Relaxed structures from a DFT study of interstitial H near the interface of Al2SiO5 on GaN(0001)

They can include metastable forms and reference structures, such as a clean host or a free molecule. Learned potentials proposed many of the starting structures, and made any amorphous part.

A periodic cell (Al30Ga75H5N75O76Si15, charge +1), relaxed in r2SCAN:
276
Lattice="11.4785 0 0 -0.4415 11.47 0 0.5053 -0.5656 23.5528" pbc="T T T"
N 3.565 0.922 0.037
N 2.645 3.984 0.045
N 7.213 8.574 0.032
N 0.982 10.134 0.046
N 0.432 1.671 0.088
N 8.038 5.556 0.093
N 10.312 7.84 0.069
N 9.362 10.862 0.079
N 1.861 7.075 0.326
Ga 8.444 0.724 0.509
Ga 5.363 1.497 0.501
Ga 5.826 9.826 0.548
Ga 10.651 3.031 0.642
Ga 7.524 3.735 0.56
Ga 4.453 4.529 0.599
Ga 9.848 6.005 0.63
Ga 6.65 6.81 0.628
Ga 2.804 10.559 0.619
Ga 2.223 2.198 0.686
Ga 1.381 5.243 0.741
Ga 3.701 7.576 0.733
Ga 8.908 9.069 0.718
Ga -0.354 11.382 0.739
Ga 0.551 8.384 0.79
N 8.462 0.689 2.481
N 5.384 1.446 2.478
N 7.576 3.742 2.519
N 5.833 9.882 2.517
N 2.28 2.2 2.61
N 10.668 2.996 2.586
N 4.483 4.506 2.565
N 9.814 6.045 2.578
N 6.7 6.805 2.584
N 8.929 9.095 2.632
N 2.745 10.617 2.574
N -0.358 11.382 2.648
N 1.405 5.273 2.663
N 3.641 7.579 2.665
N 0.534 8.356 2.689
Ga 6.705 0.187 3.17
Ga 3.632 0.931 3.203
Ga 0.51 1.713 3.25
Ga 8.893 2.47 3.177
Ga 5.813 3.23 3.169
Ga 2.739 3.988 3.243
Ga 8.029 5.527 3.188
Ga 4.95 6.276 3.237
Ga 7.136 8.592 3.209
Ga 4.083 9.37 3.238
Ga 9.335 10.895 3.233
Ga 11.114 4.766 3.258
Ga 1.873 7.063 3.279
Ga 10.243 7.82 3.273
Ga 0.994 10.139 3.289
N 6.715 0.182 5.13
N 8.917 2.465 5.129
N 5.826 3.232 5.124
N 8.04 5.528 5.142
N 3.625 0.936 5.158
N 0.529 1.702 5.193
N 2.74 3.987 5.185
N 11.128 4.762 5.189
N 4.947 6.285 5.175
N 1.863 7.066 5.214
N 10.253 7.831 5.206
N 7.147 8.597 5.16
N 4.07 9.367 5.182
N 0.986 10.135 5.221
N 9.357 10.89 5.173
Ga 11.562 -0.08 5.842
Ga 8.476 0.693 5.795
Ga 5.389 1.456 5.779
Ga 2.302 2.206 5.823
Ga 10.677 2.976 5.8
Ga 7.592 3.739 5.767
Ga 4.509 4.504 5.798
Ga 1.423 5.273 5.813
Ga 9.803 6.039 5.799
Ga 6.71 6.804 5.787
Ga 3.641 7.575 5.818
Ga 0.547 8.349 5.846
Ga 8.912 9.105 5.81
Ga 5.831 9.872 5.811
Ga 2.755 10.631 5.848
N 8.498 0.69 7.742
N 5.387 1.463 7.723
N 10.694 2.976 7.744
N 7.603 3.736 7.717
N 4.505 4.511 7.741
N 9.826 6.041 7.733
N 6.709 6.803 7.73
N 11.563 -0.09 7.801
N 2.303 2.202 7.785
N 1.432 5.278 7.754
N 3.647 7.574 7.758
N 0.566 8.365 7.792
N 8.927 9.098 7.758
N 5.828 9.87 7.761
N 2.753 10.622 7.803
Ga 6.72 0.198 8.347
Ga 8.048 5.533 8.317
Ga 3.648 0.931 8.413
Ga 0.523 1.699 8.4
Ga 8.934 2.475 8.376
Ga 5.829 3.247 8.361
Ga 2.749 4.005 8.389
Ga 11.147 4.76 8.359
Ga 4.946 6.288 8.4
Ga 1.89 7.063 8.392
Ga 10.272 7.828 8.367
Ga 7.157 8.584 8.378
Ga 4.071 9.334 8.45
Ga 9.348 10.87 8.429
Ga 0.992 10.148 8.473
N 8.073 5.547 10.239
N 6.725 0.223 10.267
N 8.951 2.49 10.336
N 5.827 3.265 10.304
N 11.163 4.753 10.305
N 1.902 7.059 10.322
N 10.313 7.813 10.301
N 7.151 8.571 10.316
N 3.659 0.929 10.374
N 0.513 1.695 10.362
N 2.741 4.008 10.353
N 4.943 6.269 10.352
N 4.071 9.308 10.413
N 9.319 10.853 10.407
N 0.993 10.183 10.478
Ga 9.831 6.041 10.847
Ga 5.429 1.467 10.929
Ga 2.301 2.207 10.874
Ga 7.604 3.794 10.86
Ga 1.429 5.303 10.933
Ga 6.72 6.779 10.889
Ga 0.587 8.334 10.926
Ga 5.854 9.887 10.908
Ga 11.498 -0.066 11.037
Ga 8.453 0.709 10.957
Ga 10.703 3.003 10.971
Ga 4.508 4.513 11.003
Ga 8.921 9.015 11.013
Ga 3.643 7.519 11.114
Ga 2.819 10.617 11.119
H 9.06 8.635 12.486
O 6.039 10.362 12.615
O 2.285 2.057 12.742
O 7.591 3.826 12.712
O 9.78 5.663 12.688
O 6.83 6.402 12.674
O 1.008 8.266 12.721
O 8.394 1.073 12.826
O 5.518 1.8 12.796
O 1.158 5.477 12.825
O 11.128 0.353 12.894
O 11.123 3.147 12.876
O 4.195 4.16 12.857
O 3.589 7.052 12.896
O 3.309 10.66 12.898
Al 7.171 2.249 13.422
Al 0.648 1.766 13.495
Al 3.927 2.247 13.533
Al 11.13 4.828 13.461
Al 8.186 5.438 13.5
Al 2.168 6.614 13.763
Al 9.554 0.168 13.863
O 8.199 10.072 13.998
Si 6.51 10.077 14.089
Si 0.622 8.854 14.169
Al 6.362 7.072 14.269
Si 4.324 4.768 14.386
Si 2.906 10.887 14.423
O 10.563 8.845 14.508
O 1.405 10.22 14.512
O 8.138 7.059 14.588
O 5.948 8.672 14.623
O 3.551 1.003 14.764
O 5.538 5.658 14.841
Al 8.889 8.624 14.84
O 8.703 4.542 14.923
O 4.285 3.242 15.041
O 2.885 5.331 15.003
O 1.241 7.551 15.028
O 0.857 1.702 15.146
O 7.285 2.366 15.098
O 6.596 -0.291 15.18
O 11.151 5.295 15.218
O 9.764 0.716 15.454
O 3.636 10.349 15.84
Si 9.736 4.847 16.046
Al 0.083 6.812 16.321
O 8.628 9.169 16.433
Al 3.958 2.202 16.491
Si 6.842 2.435 16.586
Al 1.199 1.224 16.718
Al 5.283 11.014 16.655
O 5.524 1.44 16.824
Al 2.508 4.706 16.754
O 9.723 6.236 16.947
O 9.997 3.569 17.008
O 0.805 10.876 16.957
Al 9.504 1.078 17.052
O 1.417 3.334 17.075
O 6.579 3.872 17.21
O 1.5 6.108 17.164
O 2.869 1.112 17.339
O 11.29 8.263 17.262
O 4.07 6.877 17.428
Al 2.714 10.773 17.371
O 3.899 3.802 17.523
O 7.896 1.625 17.604
O 6.756 6.822 17.779
O 6.57 10.079 17.791
Al 11.439 3.287 17.941
Al 2.5 7.406 17.921
Si 0.468 9.558 17.869
Si 8.171 9.626 17.854
O 11.188 1.436 17.99
O 2.101 9.148 17.982
O 9.409 -0.373 18.244
Al 8.457 6.77 18.22
O 4.274 10.828 18.212
Al 5.417 4.068 18.499
Si 5.319 6.962 18.471
O 8.518 8.431 18.884
Al 5.451 10.071 19.247
O 11.312 10.174 19.198
Al 10.771 0.092 19.305
O 8.777 5.394 19.317
Al 7.482 1.765 19.431
O 11.263 4.188 19.431
O 5.19 5.592 19.448
O 4.999 8.316 19.363
O 2.033 6.969 19.492
O 9.097 2.637 19.604
O 6.095 2.821 19.592
Si 9.641 4.184 19.815
O 7.135 0.066 19.989
Si 2.28 6.244 20.818
O 10.622 0.889 20.929
O 2.3 4.639 20.999
O 5.291 10.056 21.111
O 1.738 -0.333 21.331
O 1.329 2.558 21.34
O 9.43 7.214 21.348
O 2.83 8.99 21.282
O 7.973 9.752 21.342
O 7.565 2.001 21.361
O 4.531 2.526 21.414
O 10.007 3.923 21.435
O 6.245 7.437 21.385
O 0.155 8.745 21.449
Si 6.138 2.924 21.519
Al 0.413 4.207 21.501
O 6.531 4.483 21.466
Al 5.492 5.857 21.518
O 0.592 6.193 21.452
O 3.762 6.643 21.453
Al 4.524 8.44 21.482
Si 6.737 10.763 21.496
Al 9.355 2.172 21.55
Al 7.889 8.032 21.684
Al 0.763 0.982 21.801
Al 2.988 3.177 21.756
Si 1.489 9.62 21.822
Si 10.921 7.374 21.886
H 4.025 0.358 22.569
H 8.532 5.006 22.627
H 9.876 10.219 22.613
H 2.502 6.582 22.885
N 7.171 -0.346 23.256
N 9.427 1.94 23.433
N 6.254 2.709 23.427
N 11.687 4.21 23.477
N 5.401 5.734 23.53
N 4.588 8.724 23.483

A periodic cell (Al30Ga75H5N75O76Si15, charge +1), relaxed in r2SCAN:
276
Lattice="11.4785 0 0 -0.4415 11.47 0 0.5053 -0.5656 23.5528" pbc="T T T"
N 3.581 0.915 0.028
N 2.697 3.982 0.042
N 10.245 7.831 0.032
N 7.226 8.607 0.025
N 0.985 10.136 0.038
N 0.466 1.668 0.05
N 8.09 5.525 0.054
N 9.38 10.873 0.066
Ga 8.465 0.732 0.499
Ga 5.374 1.497 0.504
Ga 7.559 3.718 0.546
Ga 10.679 3.009 0.627
Ga 4.503 4.513 0.59
Ga 1.398 5.261 0.605
Ga 9.883 5.986 0.596
Ga 6.778 6.807 0.616
Ga 5.89 9.897 0.553
Ga 2.804 10.557 0.609
Ga 2.242 2.2 0.67
Ga 0.498 8.371 0.654
Ga 8.924 9.086 0.706
Ga -0.337 11.392 0.718
Ga 4.107 7.656 0.815
N 8.48 0.692 2.476
N 5.399 1.446 2.48
N 7.601 3.742 2.51
N 1.44 5.31 2.549
N 5.858 9.889 2.524
N 2.297 2.206 2.596
N 10.697 2.99 2.574
N 4.516 4.506 2.555
N 9.838 6.04 2.551
N 6.74 6.81 2.576
N 3.672 7.581 2.636
N 0.571 8.335 2.572
N 8.956 9.102 2.622
N 2.763 10.622 2.563
N -0.339 11.383 2.63
Ga 6.728 0.199 3.178
Ga 3.644 0.94 3.2
Ga 0.533 1.71 3.244
Ga 8.92 2.474 3.172
Ga 5.841 3.226 3.169
Ga 2.755 4.004 3.197
Ga 11.152 4.772 3.209
Ga 8.065 5.521 3.186
Ga 4.996 6.254 3.243
Ga 1.886 7.066 3.229
Ga 10.275 7.815 3.231
Ga 7.17 8.598 3.212
Ga 4.101 9.4 3.246
Ga 1.006 10.123 3.244
Ga 9.357 10.9 3.225
N 6.73 0.189 5.133
N 8.934 2.47 5.125
N 5.842 3.235 5.122
N 2.751 3.998 5.149
N 11.158 4.767 5.149
N 8.061 5.529 5.138
N 3.636 0.94 5.154
N 0.546 1.702 5.186
N 4.967 6.289 5.167
N 1.883 7.071 5.167
N 10.279 7.833 5.17
N 7.166 8.599 5.158
N 4.085 9.368 5.177
N 0.997 10.126 5.183
N 9.373 10.894 5.166
Ga 11.58 -0.083 5.832
Ga 8.494 0.698 5.797
Ga 5.4 1.46 5.784
Ga 2.316 2.217 5.815
Ga 10.697 2.985 5.788
Ga 7.607 3.74 5.771
Ga 4.518 4.504 5.792
Ga 1.442 5.279 5.8
Ga 9.831 6.04 5.78
Ga 6.732 6.806 5.79
Ga 3.654 7.574 5.81
Ga 0.565 8.347 5.832
Ga 8.937 9.105 5.801
Ga 5.85 9.877 5.812
Ga 2.757 10.634 5.839
N 8.505 0.694 7.742
N 5.389 1.467 7.727
N 10.704 2.984 7.734
N 7.608 3.739 7.72
N 4.509 4.514 7.734
N 1.443 5.283 7.741
N 9.839 6.044 7.718
N 6.716 6.804 7.73
N 3.652 7.57 7.747
N 8.939 9.099 7.749
N 11.573 -0.09 7.792
N 2.311 2.211 7.779
N 0.576 8.363 7.779
N 5.837 9.875 7.755
N 2.753 10.623 7.793
Ga 8.061 5.537 8.317
Ga 6.725 0.205 8.353
Ga 3.647 0.931 8.417
Ga 0.528 1.703 8.397
Ga 8.944 2.48 8.378
Ga 5.83 3.252 8.37
Ga 2.757 4.011 8.4
Ga 11.159 4.766 8.362
Ga 4.952 6.286 8.409
Ga 1.896 7.064 8.399
Ga 10.281 7.828 8.369
Ga 7.166 8.586 8.377
Ga 4.077 9.335 8.437
Ga 9.356 10.873 8.43
Ga 0.995 10.145 8.479
N 8.079 5.553 10.239
N 6.717 0.232 10.273
N 8.953 2.495 10.336
N 5.819 3.27 10.313
N 11.172 4.761 10.31
N 1.902 7.061 10.328
N 10.311 7.817 10.303
N 7.151 8.574 10.313
N 3.643 0.923 10.381
N 0.507 1.698 10.358
N 2.744 4.012 10.365
N 4.943 6.266 10.363
N 4.075 9.306 10.387
N 9.314 10.862 10.406
N 0.983 10.177 10.489
Ga 5.408 1.47 10.942
Ga 2.291 2.211 10.887
Ga 7.603 3.799 10.857
Ga 9.835 6.045 10.861
Ga 6.722 6.783 10.896
Ga 0.585 8.329 10.947
Ga 5.85 9.89 10.906
Ga 8.445 0.719 10.967
Ga 10.703 3.012 10.979
Ga 4.506 4.514 11.047
Ga 1.436 5.307 10.964
Ga 8.917 9.024 11.015
Ga 11.49 -0.059 11.053
Ga 3.645 7.53 11.119
Ga 2.819 10.601 11.118
H 9.044 8.665 12.495
O 6.019 10.357 12.613
O 2.239 2.09 12.748
O 7.573 3.833 12.705
O 9.789 5.677 12.706
O 6.836 6.408 12.681
O 8.355 1.089 12.835
O 5.457 1.819 12.801
O 0.96 8.197 12.755
O 11.091 0.376 12.906
O 11.103 3.164 12.882
O 4.164 4.168 12.913
O 1.182 5.465 12.863
O 3.573 7.085 12.898
O 3.311 10.478 12.885
Al 7.115 2.263 13.41
Al 0.618 1.785 13.512
Al 11.139 4.838 13.489
Al 8.187 5.432 13.512
Al 3.869 2.247 13.599
Al 2.153 6.665 13.79
Al 9.511 0.187 13.888
O 8.145 10.097 14.024
Si 6.457 10.086 14.102
Si 0.555 8.838 14.184
Al 6.35 7.053 14.283
Si 4.28 4.774 14.444
O 1.335 10.224 14.441
Si 2.871 10.819 14.381
O 10.498 8.89 14.496
O 8.127 7.04 14.62
O 5.94 8.659 14.631
O 3.461 0.918 14.67
O 8.74 4.48 14.893
O 5.557 5.611 14.853
Al 8.836 8.636 14.857
O 7.119 2.403 15.081
O 4.098 3.259 15.132
O 2.939 5.505 15.09
O 1.164 7.557 15.078
O 6.485 -0.273 15.167
O 0.783 1.751 15.184
O 11.176 5.263 15.263
O 9.732 0.76 15.471
O 3.553 10.292 15.841
Si 9.751 4.771 16.04
Al 0.082 6.775 16.407
O 8.612 9.213 16.438
Al 5.612 -0.381 16.647
Al 1.055 0.871 16.58
Si 6.678 2.444 16.572
Al 3.66 2.379 16.718
O 5.316 1.518 16.84
O 10.087 3.405 16.906
Al 2.742 5.024 16.937
O 0.735 10.62 16.87
Al 9.483 1.355 17.018
O 1.712 3.529 16.99
O 9.684 6.133 16.961
O 6.599 3.895 17.223
O 2.684 1.003 17.307
O 1.45 6.19 17.377
O 11.156 8.167 17.388
Al 2.645 10.668 17.38
O 7.77 1.609 17.53
O 3.893 6.633 17.647
O 3.985 3.881 17.723
O 6.694 6.796 17.739
Al 11.683 3.262 17.755
Si 8.128 9.696 17.843
O 6.514 10.12 17.767
O 11.285 1.406 17.9
Si 0.379 9.45 17.951
O 9.349 -0.283 18.239
Al 8.417 6.746 18.218
O 2.019 9.089 18.154
O 4.198 10.817 18.214
Al 2.406 7.359 18.345
Si 5.296 6.908 18.508
Al 5.532 4.082 18.578
O 8.422 8.446 18.849
Al 5.415 10.066 19.219
O 11.238 10.196 19.209
Al 10.736 0.145 19.252
O 11.301 4.085 19.258
O 8.792 5.31 19.265
O 4.933 8.299 19.3
Al 7.506 1.719 19.376
O 9.131 2.535 19.465
O 5.337 5.588 19.539
O 6.171 2.818 19.633
Si 9.705 4.086 19.679
O 2.037 6.996 19.944
O 7.061 0.071 19.961
O 10.654 0.889 20.908
O 5.327 10.011 21.095
O 2.288 4.686 21.186
O 1.731 -0.383 21.297
O 7.625 1.958 21.346
O 1.391 2.537 21.281
O 10.047 3.82 21.313
Si 2.306 6.313 21.346
O 9.36 7.275 21.28
O 8.014 9.842 21.341
O 4.578 2.549 21.408
O 0.279 6.022 21.393
O 6.306 7.477 21.352
O 0.216 8.637 21.449
O 2.912 9.026 21.374
Al 9.4 2.128 21.53
Si 6.2 2.911 21.501
Al 0.418 4.196 21.459
O 6.62 4.464 21.507
Al 5.604 5.862 21.471
O 3.96 6.638 21.517
Al 4.58 8.4 21.488
Si 6.732 10.796 21.47
Al 3.023 3.186 21.744
Al 7.9 8.121 21.662
Al 0.807 0.971 21.75
Si 10.85 7.303 21.824
Si 1.504 9.584 21.809
H 4.044 0.35 22.559
H 8.564 4.971 22.587
H 9.889 10.234 22.599
N 2.099 6.509 23.223
N 7.175 -0.332 23.25
H 3.022 6.915 23.318
N 9.456 1.929 23.425
N 6.295 2.689 23.42
N 11.69 4.165 23.457
N 5.519 5.713 23.542
N 4.641 8.746 23.504

A periodic cell (Al30Ga75H5N75O76Si15, charge -1), relaxed in r2SCAN:
276
Lattice="11.4785 0 0 -0.4415 11.47 0 0.5053 -0.5656 23.5528" pbc="T T T"
N 3.582 0.908 0.043
N 10.309 7.83 0.027
N 0.993 10.099 0.016
N 0.468 1.66 0.07
N 2.697 3.943 0.13
N 8.091 5.551 0.087
N 7.222 8.617 0.072
N 9.381 10.861 0.077
Ga 8.455 0.709 0.505
Ga 5.375 1.507 0.498
Ga 7.572 3.735 0.553
Ga 4.5 4.53 0.601
Ga 9.892 6.015 0.631
Ga 6.708 6.82 0.64
Ga 5.834 9.845 0.591
Ga 2.793 10.539 0.623
Ga 2.246 2.179 0.707
Ga 10.685 3.001 0.663
N 1.908 7.013 0.65
Ga 3.69 7.528 0.687
Ga 0.592 8.308 0.729
Ga 8.954 9.058 0.712
Ga -0.322 11.361 0.708
Ga 1.421 5.236 0.77
N 8.472 0.68 2.487
N 5.397 1.446 2.484
N 7.601 3.735 2.524
N 2.3 2.166 2.635
N 10.678 2.965 2.609
N 4.516 4.498 2.579
N 9.839 6.036 2.594
N 6.749 6.8 2.599
N 8.941 9.093 2.637
N 5.853 9.895 2.551
N 2.755 10.604 2.583
N -0.345 11.384 2.634
N 1.409 5.18 2.728
N 3.736 7.586 2.68
N 0.504 8.385 2.683
Ga 1.896 7.048 3.059
Ga 6.721 0.193 3.179
Ga 3.648 0.91 3.209
Ga 8.908 2.456 3.18
Ga 5.837 3.227 3.172
Ga 8.064 5.52 3.193
Ga 4.988 6.273 3.235
Ga 7.157 8.592 3.209
Ga 4.1 9.359 3.24
Ga 9.356 10.887 3.22
Ga 0.527 1.697 3.257
Ga 2.768 3.958 3.252
Ga 11.125 4.741 3.271
Ga 10.261 7.818 3.273
Ga 0.994 10.125 3.277
N 6.726 0.181 5.145
N 8.926 2.456 5.142
N 5.844 3.221 5.136
N 1.874 7.059 5.136
N 3.639 0.927 5.172
N 0.54 1.691 5.21
N 2.765 3.968 5.205
N 11.128 4.748 5.212
N 8.052 5.518 5.157
N 4.969 6.271 5.185
N 10.256 7.822 5.218
N 7.159 8.592 5.169
N 4.08 9.367 5.194
N 0.993 10.133 5.223
N 9.368 10.886 5.175
Ga 11.572 -0.092 5.844
Ga 8.488 0.685 5.799
Ga 5.398 1.45 5.787
Ga 2.314 2.197 5.829
Ga 10.688 2.967 5.806
Ga 7.604 3.731 5.773
Ga 4.525 4.497 5.799
Ga 1.442 5.284 5.765
Ga 9.815 6.032 5.802
Ga 6.722 6.799 5.787
Ga 3.631 7.558 5.77
Ga 0.574 8.324 5.802
Ga 8.925 9.1 5.808
Ga 5.839 9.866 5.808
Ga 2.759 10.622 5.845
N 5.386 1.458 7.738
N 7.606 3.73 7.731
N 4.513 4.505 7.749
N 1.44 5.273 7.735
N 9.83 6.036 7.744
N 6.715 6.799 7.738
N 3.65 7.561 7.736
N 11.563 -0.097 7.811
N 8.5 0.685 7.753
N 2.306 2.195 7.799
N 10.698 2.969 7.757
N 0.572 8.356 7.777
N 8.931 9.097 7.763
N 5.835 9.869 7.762
N 2.751 10.617 7.807
Ga 8.053 5.531 8.32
Ga 6.721 0.195 8.354
Ga 3.646 0.921 8.42
Ga 0.525 1.691 8.405
Ga 8.937 2.47 8.382
Ga 5.829 3.242 8.37
Ga 2.752 4.005 8.383
Ga 11.16 4.758 8.351
Ga 4.947 6.284 8.394
Ga 1.895 7.056 8.373
Ga 10.28 7.826 8.359
Ga 7.161 8.58 8.374
Ga 4.073 9.321 8.421
Ga 9.349 10.866 8.438
Ga 0.991 10.133 8.467
N 8.073 5.547 10.246
N 6.715 0.226 10.278
N 8.948 2.487 10.344
N 5.82 3.26 10.315
N 11.169 4.755 10.307
N 1.902 7.055 10.31
N 10.307 7.815 10.3
N 7.147 8.569 10.313
N 3.643 0.918 10.389
N 0.505 1.69 10.37
N 2.743 4.006 10.356
N 4.943 6.262 10.357
N 4.073 9.3 10.378
N 9.308 10.855 10.42
N 0.981 10.174 10.488
Ga 9.833 6.041 10.846
Ga 5.407 1.464 10.943
Ga 2.291 2.209 10.882
Ga 7.6 3.793 10.855
Ga 1.437 5.303 10.941
Ga 6.717 6.78 10.892
Ga 0.585 8.322 10.922
Ga 5.845 9.882 10.898
Ga 8.441 0.712 10.976
Ga 10.7 3.006 10.971
Ga 4.505 4.508 11.025
Ga 8.912 9.014 11.018
Ga 11.487 -0.068 11.055
Ga 3.642 7.526 11.1
Ga 2.818 10.593 11.107
H 9.024 8.638 12.493
O 6.018 10.34 12.609
O 2.237 2.106 12.746
O 7.568 3.84 12.702
O 9.789 5.677 12.695
O 6.844 6.427 12.682
O 0.961 8.19 12.728
O 8.349 1.097 12.844
O 5.458 1.813 12.802
O 1.189 5.463 12.841
O 11.083 0.379 12.908
O 11.099 3.162 12.877
O 4.183 4.162 12.892
O 3.576 7.096 12.88
O 3.334 10.478 12.869
Al 7.11 2.271 13.413
Al 0.616 1.785 13.501
Al 11.146 4.84 13.461
Al 8.187 5.442 13.5
Al 3.871 2.25 13.595
Al 2.158 6.664 13.767
Al 9.506 0.2 13.902
O 8.146 10.107 14.006
Si 6.46 10.09 14.098
Si 0.559 8.84 14.152
Al 6.367 7.063 14.292
Si 4.3 4.773 14.417
O 1.346 10.224 14.393
Si 2.883 10.818 14.362
O 10.503 8.912 14.459
O 3.452 0.917 14.65
O 8.143 7.063 14.616
O 5.949 8.666 14.644
O 5.576 5.609 14.832
O 8.708 4.502 14.89
Al 8.848 8.659 14.851
O 2.957 5.507 15.039
O 1.157 7.558 15.044
O 7.096 2.422 15.081
O 4.102 3.267 15.121
O 6.485 -0.26 15.152
O 0.773 1.726 15.171
O 11.175 5.247 15.227
O 9.712 0.764 15.487
O 3.563 10.289 15.815
Si 9.753 4.756 16.014
Al 0.083 6.755 16.384
O 8.65 9.288 16.413
Al 1.04 0.819 16.551
Si 6.652 2.45 16.574
Al 5.636 -0.357 16.65
Al 3.61 2.395 16.723
O 5.285 1.527 16.822
O 10.104 3.356 16.806
O 0.745 10.574 16.808
O 1.773 3.499 16.901
Al 2.791 5.017 16.892
O 9.721 6.11 16.949
Al 9.476 1.397 17.033
O 6.579 3.899 17.224
O 2.667 0.98 17.287
O 1.507 6.192 17.255
O 11.174 8.144 17.375
Al 2.665 10.664 17.355
O 7.739 1.598 17.514
O 3.982 6.611 17.513
Al 0.239 3.235 17.652
O 3.984 3.875 17.738
O 6.771 6.761 17.712
Si 8.158 9.722 17.834
O 6.543 10.154 17.757
O 11.314 1.392 17.862
Si 0.399 9.432 17.922
O 2.048 9.08 18.104
Al 8.472 6.731 18.25
Al 2.502 7.364 18.182
O 4.213 10.824 18.193
O 9.362 -0.26 18.257
Si 5.353 6.898 18.446
Al 5.53 4.088 18.598
O 8.464 8.456 18.804
O 11.32 4.083 19.098
O 4.972 8.306 19.158
Al 5.425 10.052 19.202
O 11.279 10.221 19.16
Al 10.765 0.163 19.251
O 8.852 5.297 19.275
Al 7.539 1.744 19.384
O 9.172 2.53 19.36
O 5.346 5.612 19.515
O 6.193 2.832 19.64
Si 9.787 4.066 19.648
O 2.138 6.801 19.706
O 7.052 0.108 19.974
O 10.695 0.899 20.905
O 5.329 10.015 21.068
O 11.458 5.944 21.248
Si 2.44 6.441 21.196
O 1.723 -0.379 21.314
O 7.678 2.021 21.326
O 1.423 2.609 21.332
O 10.127 3.733 21.27
O 9.316 7.38 21.316
O 2.916 9.075 21.251
O 8.012 9.884 21.339
O 4.593 2.774 21.405
O 2.255 4.827 21.419
O 6.301 7.54 21.359
O 0.175 8.662 21.385
Si 6.244 2.99 21.503
O 6.715 4.53 21.482
Al 5.654 5.904 21.527
O 4.023 6.7 21.522
Si 6.721 10.818 21.476
Al 9.442 2.106 21.569
Al 0.424 4.279 21.625
Al 4.567 8.464 21.608
Al 7.875 8.179 21.731
Al 0.852 1.013 21.763
Al 3.022 3.293 21.84
Si 10.829 7.302 21.798
Si 1.495 9.559 21.782
H 1.734 7.19 22.174
H 4.017 0.328 22.577
H 8.562 5.009 22.619
H 9.899 10.217 22.611
N 7.16 -0.332 23.254
N 6.311 2.706 23.41
N 9.463 1.917 23.452
N 11.696 4.175 23.548
N 5.49 5.727 23.543
N 4.613 8.737 23.532
